Computed values

| Compound | Symmetry | Method | Result |
|---|---|---|---|
| BiGd3Pb4O14 | #166 | r²SCAN shifted to the HSE06 gap | long-wavelength index of refraction 2.25; high-frequency dielectric constant ε_∞ 5.07; real part of the complex refractive index at 589 nm 2.36; Δn(λ → ∞) 0.002; Δn(589 nm) 0.002; energy at which direct absorption first reaches 1 per micrometre 3.27 eV |
| Na3Cr3SnSe8 | R-3m | r²SCAN shifted to the HSE06 gap | long-wavelength index of refraction 2.86; high-frequency dielectric constant ε_∞ 8.17; real part of the complex refractive index at 589 nm 3.42; Δn(λ → ∞) 0.432; Δn(589 nm) 0.534; energy at which direct absorption first reaches 1 per micrometre 0.85 eV |
| U3NaO8 | #189 | r²SCAN+U shifted to the HSE06 gap | long-wavelength index of refraction 2.16; high-frequency dielectric constant ε_∞ 4.66; real part of the complex refractive index at 589 nm 2.23; Δn(λ → ∞) 0.034; Δn(589 nm) 0.022; reciprocal dispersive power 21 |
| K2HgBr2O12N2 | #58 | r²SCAN shifted to the HSE06 gap | long-wavelength index of refraction 1.73; high-frequency dielectric constant ε_∞ 3.00; real part of the complex refractive index at 589 nm 1.76; Δn(λ → ∞) 0.171; Δn(589 nm) 0.184; reciprocal dispersive power 34 |
| Np3PaCs2O12 | #2 | r²SCAN shifted to the HSE06 gap | long-wavelength index of refraction 1.96; high-frequency dielectric constant ε_∞ 3.85; real part of the complex refractive index at 589 nm 2.02; Δn(λ → ∞) 0.016; Δn(589 nm) 0.026; reciprocal dispersive power 22 |
| NpK3Br6 | #14 | r²SCAN+rVV10 shifted to the HSE06 gap | long-wavelength index of refraction 1.67; high-frequency dielectric constant ε_∞ 2.80; real part of the complex refractive index at 589 nm 1.70; Δn(λ → ∞) 0.019; Δn(589 nm) 0.023; reciprocal dispersive power 39 |
| KUO3Br | Cmcm | r²SCAN shifted to the HSE06 gap + SOC | long-wavelength index of refraction 1.85; high-frequency dielectric constant ε_∞ 3.41; real part of the complex refractive index at 589 nm 1.91; Δn(λ → ∞) 0.081; Δn(589 nm) 0.132; reciprocal dispersive power 17 |
| Dy2Mo3O10(SeO3)2·H2O | P21/m | r²SCAN shifted to the HSE06 gap | long-wavelength index of refraction 2.07; high-frequency dielectric constant ε_∞ 4.29; real part of the complex refractive index at 589 nm 2.14; Δn(λ → ∞) 0.122; Δn(589 nm) 0.142; energy at which direct absorption first reaches 1 per micrometre 3.50 eV |
| SmAgS2 | P43212 | r²SCAN shifted to the HSE06 gap | long-wavelength index of refraction 2.49; high-frequency dielectric constant ε_∞ 6.22; real part of the complex refractive index at 589 nm 2.67; Δn(λ → ∞) 0.031; Δn(589 nm) 0.033; reciprocal dispersive power 11 |
| C10H8AuCl2N3O3 | #15 | r²SCAN+rVV10 shifted to the HSE06 gap | long-wavelength index of refraction 1.91; high-frequency dielectric constant ε_∞ 3.65; real part of the complex refractive index at 589 nm 1.98; Δn(λ → ∞) 0.553; Δn(589 nm) 0.628; energy at which direct absorption first reaches 1 per micrometre 2.70 eV |
| CrMnCsF6 | #149 | r²SCAN+U shifted to the HSE06 gap | long-wavelength index of refraction 1.45; high-frequency dielectric constant ε_∞ 2.10; real part of the complex refractive index at 589 nm 1.46; Δn(λ → ∞) 0.016; Δn(589 nm) 0.017; reciprocal dispersive power 65 |
| SnMnSr2Se5 | #36 | r²SCAN+rVV10 shifted to the HSE06 gap | long-wavelength index of refraction 2.88; high-frequency dielectric constant ε_∞ 8.28; real part of the complex refractive index at 589 nm 3.03; Δn(λ → ∞) 0.091; Δn(589 nm) 0.317; energy at which direct absorption first reaches 1 per micrometre 0.76 eV |
| USrTl2Se4 | #10 | r²SCAN+rVV10 shifted to the HSE06 gap | long-wavelength index of refraction 2.53; high-frequency dielectric constant ε_∞ 6.41; real part of the complex refractive index at 589 nm 2.74; Δn(λ → ∞) 0.122; Δn(589 nm) 0.150; energy at which direct absorption first reaches 1 per micrometre 2.32 eV |
| C7H8ClNOZn | #19 | r²SCAN+rVV10 shifted to the HSE06 gap | long-wavelength index of refraction 1.71; high-frequency dielectric constant ε_∞ 2.91; real part of the complex refractive index at 589 nm 1.74; Δn(λ → ∞) 0.126; Δn(589 nm) 0.134; reciprocal dispersive power 30 |
| TiCaTeO6 | #149 | r²SCAN shifted to the HSE06 gap | long-wavelength index of refraction 1.94; high-frequency dielectric constant ε_∞ 3.78; real part of the complex refractive index at 589 nm 1.99; Δn(λ → ∞) 0.132; Δn(589 nm) 0.147; reciprocal dispersive power 30 |
| C4H10Cl2S2Zn | #14 | r²SCAN+rVV10 shifted to the HSE06 gap | long-wavelength index of refraction 1.72; high-frequency dielectric constant ε_∞ 2.96; real part of the complex refractive index at 589 nm 1.74; Δn(λ → ∞) 0.064; Δn(589 nm) 0.067; reciprocal dispersive power 44 |
| PrO4N | #39 | r²SCAN+rVV10 shifted to the HSE06 gap | long-wavelength index of refraction 1.83; high-frequency dielectric constant ε_∞ 3.36; real part of the complex refractive index at 589 nm 1.86; Δn(λ → ∞) 0.103; Δn(589 nm) 0.113; reciprocal dispersive power 38 |
| Fr2LiYBr6 | Fm-3m | r²SCAN+rVV10 shifted to the HSE06 gap | long-wavelength index of refraction 1.82; high-frequency dielectric constant ε_∞ 3.33; real part of the complex refractive index at 589 nm 1.86; reciprocal dispersive power 33; energy at which direct absorption first reaches 1 per micrometre 5.46 eV; calculated absorption onset energy minus bandgap 0.15 eV |
| alpha-lithium uranyl phosphate | - | r²SCAN shifted to the HSE06 gap | long-wavelength index of refraction 1.77; high-frequency dielectric constant ε_∞ 3.15; real part of the complex refractive index at 589 nm 1.81; Δn(λ → ∞) 0.081; Δn(589 nm) 0.076; reciprocal dispersive power 35 |
| BaSr2Sc2O6 | I4/mmm | r²SCAN shifted to the HSE06 gap | long-wavelength index of refraction 1.90; high-frequency dielectric constant ε_∞ 3.63; real part of the complex refractive index at 589 nm 1.94; Δn(λ → ∞) 0.059; Δn(589 nm) 0.064; reciprocal dispersive power 35 |
| ZnBaF6 | #166 | r²SCAN shifted to the HSE06 gap | long-wavelength index of refraction 2.10; high-frequency dielectric constant ε_∞ 4.40; real part of the complex refractive index at 589 nm 2.89; Δn(λ → ∞) 0.103; Δn(589 nm) 0.335; energy at which direct absorption first reaches 1 per micrometre 2.00 eV |
| aluminium monoselenide (AlSe) | #160 | r²SCAN+rVV10 shifted to the HSE06 gap | long-wavelength index of refraction 2.50; high-frequency dielectric constant ε_∞ 6.26; real part of the complex refractive index at 589 nm 2.69; Δn(λ → ∞) 0.127; Δn(589 nm) 0.157; energy at which direct absorption first reaches 1 per micrometre 3.07 eV |
| CsOH·2H2O | #29 | r²SCAN shifted to the HSE06 gap | long-wavelength index of refraction 1.53; high-frequency dielectric constant ε_∞ 2.36; real part of the complex refractive index at 589 nm 1.55; Δn(λ → ∞) 0.009; Δn(589 nm) 0.009; reciprocal dispersive power 69 |
| PaOTeBr | #160 | r²SCAN+rVV10 shifted to the HSE06 gap | long-wavelength index of refraction 3.32; high-frequency dielectric constant ε_∞ 11.0; real part of the complex refractive index at 589 nm 3.42; Δn(λ → ∞) 0.379; Δn(589 nm) 0.506; energy at which direct absorption first reaches 1 per micrometre 0.90 eV |